Calculated properties

GGA-PBEsol predicts that KSbTe2 (R-3m) has a formation energy from the elements of -0.5 eV atom⁻¹.

PET-OMat-S (machine-learned potential) gives Ba2NiZn (R3m) a formation energy from the elements of -0.1 eV atom⁻¹.

r²SCAN gives Cu2HgSnS2Se2 (Fmm2) a formation energy from the elements of -0.4 eV atom⁻¹.

GGA-PBEsol predicts that cubic CdO2 has a formation energy from the elements of -0.6 eV atom⁻¹.

LDA predicts that Ba2TlSbO6 (I4/m) has a formation energy from the elements of -2.3 eV atom⁻¹.

r²SCAN gives Ge9Si5 (R3m) a formation energy from the elements of 0.0 eV atom⁻¹.

vdW-DF3-opt1 gives Mg3ZnGa2Al3 (P-62m) a formation energy from the elements of -0.1 eV atom⁻¹.

r²SCAN gives Zr6InZn (Pm-3) a formation energy from the elements of -0.2 eV atom⁻¹.

GGA-PBEsol gives Ca3In2Sn (Cmmm) a formation energy from the elements of -0.6 eV atom⁻¹.

r²SCAN gives BaNi2Sn2O7 (I4/mmm) (remark: not the ground state) a formation energy from the elements of -1.8 eV atom⁻¹.

GGA-PBEsol predicts that TiWRu6 (P4/mmm) has a formation energy from the elements of -0.1 eV atom⁻¹.

r2SCAN+D3(BJ) predicts that CaMgVI6 (P312) has a formation energy from the elements of -1.5 eV atom⁻¹.

r²SCAN predicts that NbNi6Ga (P-6m2) has a formation energy from the elements of -0.2 eV atom⁻¹.

HSE predicts that NbTiAl10 (P312) has a formation energy from the elements of -0.2 eV atom⁻¹.

GGA-PBEsol gives In3Ir2Ag (P4/mmm) a formation energy from the elements of 0.0 eV atom⁻¹.

r²SCAN gives LiRuAs (P-62m) a formation energy from the elements of -0.5 eV atom⁻¹.

LDA gives BaMgC4 (Cmmm) (remark: doubtful: it includes the strain energy of another functional's geometry) a formation energy from the elements of 0.5 eV atom⁻¹.

LDA predicts that CoNi2Al3 (P4/mmm) (remark: doubtful: it includes the strain energy of another functional's geometry) has a formation energy from the elements of -0.7 eV atom⁻¹.

GGA-PBEsol predicts that BaGeP2 (I-42d) has a formation energy from the elements of -0.6 eV atom⁻¹.

mBEEF predicts that NaLi2ScP2 (P-3m1) has a formation energy from the elements of -1.0 eV atom⁻¹.

rev-vdW-DF2 gives BaLa2Pt (R3m) (remark: doubtful: it includes the strain energy of another functional's geometry) a formation energy from the elements of -0.5 eV atom⁻¹.

LDA gives ZnCdHgSe2Te (Cm) (remark: doubtful: it includes the strain energy of another functional's geometry) a formation energy from the elements of -0.4 eV atom⁻¹.

SevenNet-l3i5 (machine-learned potential) gives Rb2TeO2F4 (I4/m) a formation energy from the elements of -2.1 eV atom⁻¹.

r2SCAN+D3(BJ) gives InAlTeS2 (Cm) a formation energy from the elements of -0.7 eV atom⁻¹.